{"formula": "BiVO4 (110) [C2/c] grown on GdNbO4 (110) [C2/c], fit 2", "xc": "r2SCAN+rVV10 with HSE06 band edges", "remark": "4f levels left out", "barrier height for holes going from the film to the substrate [eV]": 0.972, "barrier height for electrons going from the substrate to the film [eV]": -1.08}
{"formula": "Bi2In2O7", "sg": "Fd-3m", "xc": "DFT (r2SCAN)", "average volume per atom [Å³ per atom]": 13.8}